Simulation summary

Formula & Space group & System & Theory & Remark & Initial-state Ge 2p binding-energy shift from the perfect crystal (one atom 2.4 Å from the defect's centre, the 3rd highest in value of 3 sorts there) [eV] & Initial-state Ge 2p binding-energy shift from the perfect crystal (mean over 2 atoms 2.4 Å from the defect's centre, the 2nd highest in value of 3 sorts there) [eV] & Initial-state Ge 2p binding-energy shift from the perfect crystal (one atom 2.4 Å from the defect's centre, the highest in value of 3 sorts there) [eV] \\
\hline
zinc-blende SiGe & F-43m & Pd on Si's site, an ordered alloy, charge -2 & DFT (r2SCAN) & such values missed their lab check; the ground state's spin is unsure; one k-point can split like atoms by about 0.3 eV & -1.21 & -1.08 & -0.77 \\